Simulation summary

According to HISS, Co4PdPt2Mn2 (C2/m) (remark: doubtful: it includes the strain energy of another functional's geometry) has an enthalpy of mixing ΔH_mix from the C2/m end members Co4Pd3Mn2 and Co4Pt3Mn2 of -7.927 meV per atom.

According to r2SCAN meta-GGA, Co4Pd2PtMn2 (C2/m) (remark: doubtful: it includes the strain energy of another functional's geometry) has an enthalpy of mixing ΔH_mix from the C2/m end members Co4Pd3Mn2 and Co4Pt3Mn2 of -2.739 meV per atom.